Relaxed structures from a DFT study of an ordered monolayer of the thiol C4H10S (R-SH → RS* + ½ H2, R = butyl) on bare Ti(0001)

They can include metastable forms, forms that only their symmetry keeps from distorting, and reference structures, such as a clean host or a free molecule. Many lattices were held, and may come from another functional. Learned potentials proposed many of the starting structures, and made any amorphous part.

A slab (8 C, 18 H, 2 S and 20 Ti atoms), relaxed in rev-vdW-DF2 with the first 10 atoms held:
48
Lattice="-7.319 2.5354 0 0 -5.0707 0 0 0 30" pbc="T T F"
Ti -2.928 -3.38 1
Ti 0 -3.381 1
Ti -4.391 -0.845 1
Ti -1.464 -0.845 1
Ti -5.855 1.69 1
Ti -1.464 -4.226 3.313
Ti -5.855 -1.69 3.313
Ti -2.928 -1.69 3.313
Ti 0 -1.69 3.313
Ti -4.391 0.845 3.313
Ti -1.437 -0.987 5.562
Ti -7.206 -0.766 5.616
Ti -4.473 -0.733 5.627
Ti -3.022 -3.362 5.683
Ti -5.947 1.832 5.856
Ti -1.375 -4.344 7.619
Ti -3.094 -1.403 7.746
Ti -0.254 -1.738 8.024
Ti -5.891 -1.542 8.053
Ti -4.3 1.097 8.069
S -2.282 -2.976 9.319
S -5.869 0.367 9.697
C -2.097 -3.137 11.157
H -1.161 -3.704 11.299
H -1.28 -1.168 11.427
H -2.934 -3.774 11.485
C -5.762 0.331 11.549
H -4.931 -2.754 11.686
H -3.023 -1.263 11.657
H -4.839 -0.224 11.784
C -2.077 -1.798 11.866
H -6.617 -0.26 11.913
H -6.678 2.253 11.914
C -5.738 1.726 12.16
C -1.874 -1.944 13.377
H -0.931 -2.489 13.565
H -1.052 0.047 13.699
C -5.536 1.676 13.68
H -2.673 -2.58 13.797
H -4.694 -1.396 13.916
H -4.594 1.141 13.898
H -2.798 -0.064 13.977
C -1.845 -0.601 14.102
H -6.335 1.069 14.139
H -6.446 -1.475 14.184
C -5.499 -2.017 14.336
H -1.668 -0.722 15.183
H -5.332 -2.094 15.422

A slab (8 C, 18 H, 2 S and 20 Ti atoms), relaxed in rev-vdW-DF2 with the first 10 atoms held:
48
Lattice="-7.319 2.5354 0 0 -5.0707 0 0 0 30" pbc="T T F"
Ti -2.928 -3.38 1
Ti 0 -3.381 1
Ti -4.391 -0.845 1
Ti -1.464 -0.845 1
Ti -5.855 1.69 1
Ti -1.464 -4.226 3.313
Ti -5.855 -1.69 3.313
Ti -2.928 -1.69 3.313
Ti 0 -1.69 3.313
Ti -4.391 0.845 3.313
Ti -0.046 -3.416 5.573
Ti -1.357 -0.845 5.59
Ti -4.408 -0.745 5.559
Ti -2.851 -3.511 5.798
Ti -5.791 1.642 5.823
Ti -3.012 -1.53 7.667
Ti -5.72 -1.501 7.758
Ti -0.173 -2.065 7.938
Ti -1.215 -4.595 8.02
Ti -4.349 1.014 8.197
S -2.349 -3.003 9.432
S -6.373 1.964 9.42
C -2.413 -2.385 11.197
H -3.323 -1.76 11.227
H -1.544 -1.72 11.32
C -6.345 2.093 11.273
H -5.529 -2.277 11.513
H -5.209 0.279 11.547
H -7.296 -2.515 11.578
H -6.948 0.048 11.605
C -6.144 0.736 11.927
H -1.552 -4.144 12.1
H -3.313 0.925 12.064
C -2.437 -3.494 12.235
C -6.112 0.83 13.455
C -2.452 -2.955 13.668
H -3.339 -2.309 13.807
H -1.578 -2.296 13.818
H -5.093 -1.064 13.799
H -7.024 1.348 13.807
H -5.268 1.471 13.765
H -6.862 -1.175 13.857
C -6.005 -0.537 14.125
H -3.337 0.364 14.625
H -1.561 0.362 14.615
C -2.449 -4.063 14.722
H -5.974 -0.456 15.223
H -2.441 -3.65 15.743

A slab (8 C, 18 H, 2 S and 20 Ti atoms), relaxed in rev-vdW-DF2 with the first 10 atoms held:
48
Lattice="-7.319 2.5354 0 0 -5.0707 0 0 0 30" pbc="T T F"
Ti -2.928 -3.38 1
Ti 0 -3.381 1
Ti -4.391 -0.845 1
Ti -1.464 -0.845 1
Ti -5.855 1.69 1
Ti -1.464 -4.226 3.313
Ti -5.855 -1.69 3.313
Ti -2.928 -1.69 3.313
Ti 0 -1.69 3.313
Ti -4.391 0.845 3.313
Ti -3.014 -3.476 5.558
Ti -4.482 -0.816 5.648
Ti -7.189 -0.711 5.629
Ti -1.438 -0.915 5.683
Ti -5.89 1.843 5.795
Ti -1.349 -4.002 7.64
Ti -3.051 -1.857 7.707
Ti -4.294 0.785 7.94
Ti -5.871 -1.663 8.096
Ti -0.13 -1.507 8.066
S -2.091 -0.411 9.315
S -5.923 0.206 9.704
C -2.101 -0.32 11.162
H -1.319 -2.311 11.421
H -1.18 0.223 11.431
H -2.963 0.303 11.445
H -3.076 -2.214 11.458
C -5.78 0.556 11.532
H -4.838 1.113 11.667
C -2.158 -1.698 11.8
H -6.611 1.243 11.764
H -5.005 -1.376 12.098
H -6.764 -1.254 12.154
C -5.833 -0.702 12.383
C -2.119 -1.62 13.329
H -1.195 -1.1 13.642
H -1.349 -3.629 13.689
H -3.118 -3.515 13.717
H -2.952 -0.988 13.685
C -5.774 -0.393 13.883
C -2.19 -2.99 13.998
H -4.85 0.173 14.104
H -6.607 0.281 14.15
H -4.986 -2.323 14.531
H -6.758 -2.21 14.583
C -5.826 -1.647 14.754
H -2.169 -2.909 15.097
H -5.78 -1.394 15.825

A slab (4 C, 9 H, 1 S and 12 Ti atoms), relaxed in rev-vdW-DF2 with the first 6 atoms held:
26
Lattice="4.3914 2.5354 0 -4.3914 2.5354 0 0 0 30" pbc="T T F"
Ti -2.928 1.69 1
Ti 0 1.69 1
Ti 2.928 1.69 1
Ti -1.464 0.845 3.313
Ti 1.464 0.845 3.313
Ti 0 3.381 3.313
Ti 0.027 1.533 5.669
Ti -2.773 1.739 5.673
Ti 2.821 1.758 5.655
Ti 0.018 3.375 7.666
Ti -1.321 0.828 7.981
Ti -2.831 3.289 7.959
S 1.365 2.593 9.508
H -0.181 4.511 11.157
H -0.038 1.99 11.335
C 0.857 2.632 11.292
H -2.911 2.111 11.759
C 0.565 4.026 11.818
H 1.672 2.141 11.851
H -1.013 0.811 13.259
H -0.868 3.348 13.289
C 0.045 3.972 13.261
C -0.255 0.276 13.854
H 0.65 0.905 13.877
H 0.784 3.451 13.898
H 3.759 2.73 14.886

A slab (4 C, 9 H, 1 S and 12 Ti atoms), relaxed in rev-vdW-DF2 with the first 6 atoms held:
26
Lattice="4.3914 2.5354 0 -4.3914 2.5354 0 0 0 30" pbc="T T F"
Ti -2.928 1.69 1
Ti 0 1.69 1
Ti 2.928 1.69 1
Ti -1.464 0.845 3.313
Ti 1.464 0.845 3.313
Ti 0 3.381 3.313
Ti 0.001 1.752 5.643
Ti 1.422 4.184 5.639
Ti -1.417 4.212 5.731
Ti -1.428 0.945 7.84
Ti -2.995 3.306 7.816
Ti 0.027 3.379 7.975
S 1.702 2.386 9.629
H -0.298 3.836 10.041
C 0.399 3.208 10.671
H -0.207 2.405 11.119
H -2.758 2.356 11.189
C 1.014 4.136 11.71
H 3.671 2.861 11.859
H 1.685 3.559 12.372
C -0.06 4.836 12.545
H -0.699 4.077 13.035
H 1.187 1.454 13.125
C 0.531 0.703 13.596
H -0.255 1.241 14.149
H -3.255 2.683 14.33

A slab (4 C, 9 H, 1 S and 12 Ti atoms), relaxed in rev-vdW-DF2 with the first 6 atoms held:
26
Lattice="4.3914 2.5354 0 -4.3914 2.5354 0 0 0 30" pbc="T T F"
Ti -2.928 1.69 1
Ti 0 1.69 1
Ti 2.928 1.69 1
Ti -1.464 0.845 3.313
Ti 1.464 0.845 3.313
Ti 0 3.381 3.313
Ti -0.031 1.522 5.671
Ti 2.772 1.746 5.663
Ti -2.806 1.754 5.658
Ti -0.023 3.36 7.65
Ti 1.349 0.812 7.972
Ti 2.852 3.263 7.977
S -1.354 2.581 9.512
H 2.463 2.339 11.188
C -0.846 3.019 11.248
H 0.169 3.44 11.151
H -0.789 2.07 11.807
H 1.572 1.008 11.939
C -1.816 4.006 11.87
H 4.02 2.438 13.158
C 3.031 1.952 13.251
H 1.879 3.806 13.258
C 2.038 2.918 13.894
H -1.209 3.617 13.915
H 1.055 2.439 14.037
H 2.39 3.265 14.878

A slab (8 C, 18 H, 2 S and 28 Ti atoms), relaxed in rev-vdW-DF2 with the first 14 atoms held:
56
Lattice="5.8552 5.0707 0 -7.319 2.5354 0 0 0 30" pbc="T T F"
Ti -2.928 1.69 1
Ti 0 1.69 1
Ti -4.391 4.226 1
Ti -1.464 4.226 1
Ti 1.464 4.226 1
Ti 4.391 4.226 1
Ti 0 6.761 1
Ti -1.464 0.845 3.313
Ti -5.855 3.381 3.313
Ti -2.928 3.381 3.313
Ti 0 3.381 3.313
Ti 2.928 3.381 3.313
Ti -1.464 5.916 3.313
Ti 1.464 5.916 3.313
Ti -0.077 1.712 5.587
Ti -4.391 4.104 5.638
Ti 4.591 4.32 5.64
Ti -2.892 1.622 5.703
Ti 1.531 4.125 5.697
Ti -1.669 4.334 5.677
Ti 0.106 6.582 5.815
Ti 3.288 3.265 7.728
Ti -0.253 3.474 7.705
Ti -6.003 3.652 7.841
Ti -1.423 0.837 7.879
Ti -3.123 3.226 7.947
Ti 1.63 5.537 8.016
Ti -1.273 5.967 8.079
S 1.501 3.328 9.299
S -5.167 2.087 9.46
H 0.015 1.531 11.055
H -0.771 3.093 11.189
C 1.38 3.192 11.156
H -0.709 5.379 11.232
C -5.241 2.006 11.325
H -1.537 6.925 11.397
H 2.283 2.645 11.473
H 1.449 4.226 11.534
C 0.088 2.508 11.57
H 1.527 6.542 11.637
H -5.191 3.036 11.708
C -0.656 6.356 11.751
H -1.451 0.651 12.935
C -0.039 2.307 13.082
H -2.158 4.466 13.095
H -2.219 2.234 13.159
C -0.758 6.129 13.262
H 0.816 1.709 13.449
H -2.935 6.035 13.382
C -1.354 1.618 13.454
H 0.032 3.281 13.598
C -2.059 5.418 13.64
H 0.11 5.535 13.602
H -0.691 7.095 13.794
H -1.426 1.432 14.537
H -2.107 5.199 14.718

A slab (8 C, 18 H, 2 S and 28 Ti atoms), relaxed in rev-vdW-DF2 with the first 14 atoms held:
56
Lattice="-10.2465 2.5354 0 0 -5.0707 0 0 0 30" pbc="T T F"
Ti -5.855 -3.381 1
Ti -2.928 -3.381 1
Ti 0 -3.381 1
Ti -7.319 -0.845 1
Ti -4.391 -0.845 1
Ti -1.464 -0.845 1
Ti -8.783 1.69 1
Ti -1.464 -4.226 3.313
Ti -8.783 -1.69 3.313
Ti -5.855 -1.69 3.313
Ti -2.928 -1.69 3.313
Ti 0 -1.69 3.313
Ti -7.319 0.845 3.313
Ti -4.391 0.845 3.313
Ti -2.894 -3.486 5.593
Ti -5.912 -3.193 5.597
Ti -8.811 1.55 5.605
Ti -0.124 -3.34 5.689
Ti -1.335 -0.814 5.699
Ti -4.411 -0.842 5.783
Ti -7.222 -0.75 5.796
Ti -4.517 -3.897 7.742
Ti -8.866 -1.835 7.712
Ti -2.802 -1.855 7.758
Ti -1.555 -4.338 7.912
Ti -7.194 1.22 7.853
Ti -10.146 0.738 7.959
Ti -5.852 -1.32 8.266
S -8.043 -0.39 9.412
S -3.671 -0.352 9.392
H -10.031 -1.661 10.885
H -0.207 -1.553 10.915
H -2.011 0.104 11.037
H -3.722 -3.055 11.097
C -3.098 -0.036 11.146
C -8.287 -0.473 11.266
H -5.794 0.681 11.294
H -1.454 -2.632 11.516
H -7.52 -1.18 11.607
C -9.693 -0.917 11.634
C -0.431 -2.281 11.723
H -3.274 -0.969 11.706
H -8.048 0.531 11.65
C -3.766 -3.912 11.799
C -5.214 0.911 12.205
H -5.761 -2.063 12.273
H -9.658 -1.442 12.607
H -3.174 -3.628 12.692
C -5.819 -2.955 12.918
H -5.267 0.022 12.859
C -0.382 -1.592 13.087
H -1.052 -0.719 13.134
H -6.876 -3.115 13.183
H -9.61 1.293 13.329
H -5.274 -2.726 13.849
H -0.686 -2.292 13.883

A slab (8 C, 18 H, 2 S and 28 Ti atoms), relaxed in rev-vdW-DF2 with the first 14 atoms held:
56
Lattice="-10.2465 2.5354 0 0 -5.0707 0 0 0 30" pbc="T T F"
Ti -5.855 -3.381 1
Ti -2.928 -3.381 1
Ti 0 -3.381 1
Ti -7.319 -0.845 1
Ti -4.391 -0.845 1
Ti -1.464 -0.845 1
Ti -8.783 1.69 1
Ti -1.464 -4.226 3.313
Ti -8.783 -1.69 3.313
Ti -5.855 -1.69 3.313
Ti -2.928 -1.69 3.313
Ti 0 -1.69 3.313
Ti -7.319 0.845 3.313
Ti -4.391 0.845 3.313
Ti -4.446 -0.904 5.604
Ti -1.378 -0.661 5.578
Ti -8.759 1.542 5.593
Ti -5.971 -3.358 5.725
Ti -7.211 -0.818 5.681
Ti -2.976 -3.426 5.786
Ti -0.134 -3.266 5.801
Ti -8.717 -1.848 7.694
Ti -2.798 -1.383 7.685
Ti -4.547 0.674 7.848
Ti -5.774 -1.804 7.931
Ti -0.125 -1.302 7.855
Ti -7.443 0.721 7.941
Ti -1.497 -3.842 8.274
S -3.614 -2.82 9.411
S -9.547 -0.411 9.385
H -3.521 -1.102 11.046
H -7.983 -0.065 11.144
H -0.973 0.233 11.148
C -3.729 -2.178 11.164
H -5.891 -2.088 11.214
C -9.062 -0.288 11.172
H -5.486 0.575 11.343
H -8.821 -2.395 11.522
H -9.602 0.587 11.565
H -2.895 -2.647 11.707
C -5.055 -2.44 11.855
C -9.361 -1.544 11.975
C -0.61 -4.391 12.098
H -1.155 -3.438 12.221
C -5.281 1.172 12.253
H -4.346 0.767 12.687
H -5.077 -1.807 12.765
H -7.352 1.458 12.879
H -8.932 -1.399 12.987
H -0.418 -1.203 13.207
H -2.027 -0.455 13.316
C -0.948 -0.239 13.273
C -6.417 1.021 13.264
H -6.615 -0.035 13.507
H -0.658 -4.845 14.229
H -6.174 -3.529 14.205

A slab (8 C, 18 H, 2 S and 28 Ti atoms), relaxed in rev-vdW-DF2 with the first 14 atoms held:
56
Lattice="-10.2465 2.5354 0 0 -5.0707 0 0 0 30" pbc="T T F"
Ti -5.855 -3.381 1
Ti -2.928 -3.381 1
Ti 0 -3.381 1
Ti -7.319 -0.845 1
Ti -4.391 -0.845 1
Ti -1.464 -0.845 1
Ti -8.783 1.69 1
Ti -1.464 -4.226 3.313
Ti -8.783 -1.69 3.313
Ti -5.855 -1.69 3.313
Ti -2.928 -1.69 3.313
Ti 0 -1.69 3.313
Ti -7.319 0.845 3.313
Ti -4.391 0.845 3.313
Ti -7.185 -0.761 5.645
Ti -1.532 -0.754 5.629
Ti -8.719 1.535 5.6
Ti -0.057 -3.44 5.705
Ti -5.991 -3.339 5.688
Ti -4.376 -0.96 5.688
Ti -2.834 -3.378 5.788
Ti -8.625 -1.861 7.656
Ti -0.086 -1.444 7.733
Ti -4.551 0.872 7.806
Ti -5.897 -1.732 7.855
Ti -2.874 -1.54 7.897
Ti -7.404 0.733 8.15
Ti -1.245 -4.042 8.17
S -9.498 -0.432 9.358
S -3.032 0.338 9.63
H -7.433 1.633 10.167
H -2.922 -1.919 10.509
H -6.735 0.038 10.68
C -3.095 -0.935 10.994
C -7.201 0.975 11.055
C -9.284 -0.504 11.205
H -5.277 -3.123 11.316
H -8.747 -1.451 11.374
H -4.128 -0.92 11.381
H -0.053 -3.121 11.62
H -1.071 -0.543 11.592
C -8.515 0.674 11.782
H -9.155 1.574 11.778
C -6.19 -3.325 11.898
C -2.06 -0.667 12.075
H -6.605 -2.357 12.232
H -2.421 -3.625 12.297
H -1.985 -1.562 12.721
H -8.305 0.447 12.846
H -5.91 1.174 12.799
C -2.379 0.55 12.942
H -3.394 0.433 13.367
H -0.347 -4.196 13.679
C -1.37 -4.319 14.072
H -1.605 -3.429 14.677
H -1.358 -0.118 14.75
